Computed values

| crystal | space group | functional | remark | hole mass (harmonic mean over directions) [m_e] |
|---|---|---|---|---|
| CaMgTl2Br6 | R-3 | N12 | - | 3.710 |
| Sc4GaN5 | R-3m | r²SCAN+D3(BJ) | - | 0.656 |
| RbNaPtF6 | P312 | GGA-PBEsol | doubtful | 8.460 |
| Sr2HfZrO6 | I4/m | WC | doubtful | 2.514 |